[DD-PBE0 on HSE06 geometries] hexagonal La2O3 (space group P-3m1, no. 164), Sn at the La position, charge state -2, total spin 1/2, approximate point group C1 (remark: this charge is never the stable one): net spin on all the La atoms = 0.18 electrons, net spin on all the O atoms = 0.41 electrons, net spin on all the Sn atoms = 0.41 electrons